Simulation summary

1. V_O + 2H defect close to the orthorhombic Hf0.5Zr0.5O2(100)/amorphous SiO2 interface, 5.9 Å into the orthorhombic Hf0.5Zr0.5O2 from interface 1: HISS (remark: one site in one model; shallow levels aren't counted; the passivant doesn't stay bonded at the defect; a broken-symmetry spin state) lowest-energy charge state with the Fermi level at the valence-band maximum of orthorhombic Hf0.5Zr0.5O2 4 e, lowest-energy charge state with the Fermi level at the conduction-band minimum of orthorhombic Hf0.5Zr0.5O2 -4 e
2. interstitial H near the orthorhombic Hf0.5Zr0.5O2(100)/amorphous Al2O3 interface, 0.1 Å into the amorphous Al2O3 from interface 1, bonded to 1 O at charge +1, bonded to 2 Al at charge -1: HISS (remark: one site in one model; shallow levels aren't counted; its depth differs with its charge) lowest-energy charge state with the Fermi level at the valence-band maximum of orthorhombic Hf0.5Zr0.5O2 1 e, lowest-energy charge state with the Fermi level at the conduction-band minimum of orthorhombic Hf0.5Zr0.5O2 -1 e